* Ir3 Rh3 V2 (Amm2, orthorhombic): r2SCAN meta-GGA rigidity modulus 170 GPa, Young's modulus of elasticity 431 GPa, ν 0.27, theoretical density 15.1 g/cm3, incompressibility K 314 GPa, elastic anisotropy index Aᵁ 0.16